Calculated properties

Within rev-vdW-DF2, Co(CH3N(CH3)CH2CHN(CH3)CH3)* on Co(0001) is found to have a nearest-neighbor distance from adsorbate Co to surface Co of 2.21 angstrom, a shortest N-Co distance (adsorbate N, surface Co) of 2.10 angstrom, a shortest C-Co distance (adsorbate C, surface Co) of 2.04 angstrom, a longest C-N bond length in the adsorbate of 1.50 angstrom, a carbon–carbon bond length in the adsorbate of 1.54 angstrom and a Co-N bond length of the adsorbed species of 2.04 angstrom.